Q: What does DFT (PBE) give for rhombohedral InBP2 (R3m) (remark: doubtful)?
A: The DOS near E_F (about ±0.4 eV) is 0.085 states/eV per atom.

Q: What does rVV10 give for trigonal ScGe2SbTe5 (P3m1)?
A: The shear modulus (VRH average) is 21.04 GPa, the E_Hill is 53.96 GPa, the elastic modulus C11 is 76.75 GPa and the elastic modulus C12 is 22.80 GPa.

Task: estimate the rev-vdW-DF2 result for the (001) surface of HfTa2C3 (I4/mmm) (13.5 Å film).
Answer: surface energy per unit area 2.1 J/m2

Task: estimate the r2SCAN meta-GGA result for the orthorhombic SnSi5(0 1 0) surface (Imm2) (d_slab = 17.8 Å, hydrogen termination).
Answer: slab thickness between the outermost non-H nuclei 16.10 angstrom and closest contact distance among atoms other than hydrogen 2.344 angstrom